Pt2YSrP2 (space group No. 164); HSE06 hybrid DFT (remark: doubtful: it includes the strain energy of another functional's geometry); formation energy: -1.41 eV/atom
Al4CuNiPtCo (space group No. 107); MACE-MPA-0 (machine-learned potential); formation energy: -0.60 eV/atom
Ga2Au4Y3 (space group No. 12); r2SCAN meta-GGA; formation energy: -0.90 eV/atom
Y2ZnAl (space group P4/mmm); r²SCAN+SOC (remark: doubtful: it includes the strain energy of another functional's geometry); formation energy: -0.45 eV/atom
Hg2Ba4AsP3 (space group No. 8); HSE06 hybrid DFT; formation energy: -0.97 eV/atom
GaAl3Li2Sc4 (space group No. 38); WC (remark: doubtful: it includes the strain energy of another functional's geometry); formation energy: -0.29 eV/atom
Zn2Sr (space group No. 194); SOGGA (remark: doubtful: it includes the strain energy of another functional's geometry); formation energy: -0.15 eV/atom
Bi5SbS2Te7 (space group No. 8); DFT-LDA (remark: doubtful: it includes the strain energy of another functional's geometry); formation energy: -0.21 eV/atom